compound; case; method; Ru–N(amine) Wiberg bond index; minimum Ru–water Wiberg bond order; highest Wiberg bond index (WBI) between Ru and a coordinated water molecule
[Ru(C3H10N2)(H2O)4]3+ cation in aqueous media; "octahedral, doublet, ligand bound by 2 amine N; ligand, in any protonation state: 1,3-diaminopropane"; ωB97M-V/SMD//B3LYP-D4 with no outer waters; 0.51; 0.28; 0.41